First-principles data

Li2MoCl6 (R-3, rhombohedral); r2SCAN+U+rVV10; net magnetic moment μ 0.2 μB/atom
K2P4O11 (P1, triclinic); DFT-r2SCAN; density 2.38 g/cm3; cohesion energy 5.05 eV atom⁻¹
KBa2Zn3Si3 (P-62m, hexagonal); DFT-PBE; V/N 27 Å3/atom
Ba2FeZrO6 (R-3m, rhombohedral); r2SCAN+U; largest atom-resolved magnetic moment 3.99 μB; J_s 0.34 T; lowest energy among non-FM spin configurations, referenced to FM 27 meV per magnetic atom
YPdIn (Pnma, orthorhombic); DFT-PBE; V/N 22 Å3/atom
Na2Ta4W5H10 (I4/mmm, tetragonal); DFT-r2SCAN; V/N 11 Å3/atom
BiNiO3 (R3c); r2SCAN+U; density 9.06 g/cm3; energy relative to competing phases 74 meV per atom; DOS(E_F) 0.15 per eV per atom
U2PS (R-3m, rhombohedral); r2SCAN+rVV10; V/N 22 Å3/atom
Ba3CrO5 (I4/mcm); r2SCAN+U; calculated electronic band gap 1.8 eV
CaMgCdAs2 (P3m1, trigonal); DFT-r2SCAN; calculated electronic band gap 1.2 eV
AgGaI4 (Cmcm, orthorhombic); DFT-r2SCAN; density 4.98 g/cm3; energy relative to competing phases 44 meV per atom; cohesion energy 2.27 eV atom⁻¹
Cs2HfO3 (Cmcm, orthorhombic); r2SCAN+rVV10; formation energy from the elements -2.8 eV atom⁻¹
MgHf (Pm-3m, cubic); DFT-r2SCAN; bulk modulus 81 GPa
V3Sn (Cmcm, orthorhombic); DFT-r2SCAN; net magnetic moment μ 0.1 μB/atom
Ag2UCl6 (P-3, trigonal); r2SCAN+rVV10; density 5.64 g/cm3; energy relative to competing phases 28 meV per atom; cohesion energy 3.74 eV atom⁻¹
Sr2FeUO6 (P21/c, monoclinic); r2SCAN+U; formation energy from the elements -3.0 eV atom⁻¹